Computed values

r2SCAN+rVV10 run on α-cristobalite SiO₂(101) surface with 4.9 single silanols/nm², etch step (*O)SiF3 + HCl(g) + NH3(g) → *OH + NH3(g) + SiClF3(g) (HCl breaking the last Si-O back bond, with NH3 as the proton's relay; once the site has reacted with 2 HF), 1.63 nm² cell (remark: a proton is already shared or passed in the adsorbed state) finished: ΔZPE for co-adsorption of both molecules prior to reaction = 0.30 eV
r2SCAN+rVV10 run on hydroxylated monoclinic ZrO₂(001) with 7.5 bridging OH per nm², etch step *Zr + *OH + HF(g) + NH3(g) → *Zr-F + H2O(g) + NH3(g) (HF turning OH into H2O, with NH3 as the proton's relay), 1.07 nm² cell finished: ΔZPE for co-adsorption of both molecules prior to reaction = 0.16 eV, ΔE_ZPE (separated reactants → separated products) = -0.02 eV